[r²SCAN+rVV10 with HSE06 band edges] P41212 SiO2(001) on Fm-3m LaP(100): valence offset (film less substrate) = -3.85 eV, conduction offset (film less substrate) = 3.63 eV
[r²SCAN+rVV10] Cmcm NiB(010) on Pm-3m BaZrO3(100) (remark: this method failed a lab check: work of separation): work of separation = 1.87 J/m²
[r²SCAN+rVV10] C2/m TaSb₂ (10-1) grown on Pnma Rb₂ZnCl₄ (001) (remark: this method failed a lab check: work of separation): work of separation = 0.22 J/m²
[HSE06 with spin–orbit coupling] interface of In₀.₁₈₇₅Al₀.₈₁₂₅As with Ge, pseudomorphic on Ge(110): hole barrier from the first layer into the second = -0.977 eV, calculated first layer's gap = 1.777 eV, calculated second layer's gap = 0.716 eV